First-principles data

formula  space group  system  functional  result
ZrSeS  P3m1, no. 156  temperature: 300, bands: hse06, carriers: electrons, doping: 19  AMSET (r2SCAN's bands fitted to HSE06's, with spin-orbit coupling)  n-type carrier mobility at 300 K computed with AMSET 35 cm²/(V s); μe (AMSET, 300 K, second-best axis) 45 cm²/(V s); POP share of the total electron scattering rate at 300 K (pure crystal) 94 %; polar optical phonon scattering rate of electrons in the pure crystal at 300 K 79.3 per ps; μe (n = 10¹⁹ cm⁻³, 300 K, AMSET) 48 cm²/(V s); AMSET n-type conductivity at 300 K for n = 10¹⁹ cm⁻³ 76 S/cm
MgGa2Te4  I-4  temperature: 300, carriers: electrons, doping: 19  AMSET in r2SCAN with spin-orbit coupling  n-type carrier mobility at 300 K computed with AMSET 92 cm²/(V s); Seebeck coefficient calculated with AMSET at 300 K and an electron concentration of 10¹⁹ cm⁻³ -255 μV K⁻¹; AMSET power factor at 300 K and optimal electron doping 17.7 μW/(cm K²)